| compound | symmetry | theory | cell volume per atom [Å3/atom] |
|---|---|---|---|
| monoclinic RbHSe | P21/m | PET-OMAD-S (machine-learned potential) | 28.1 |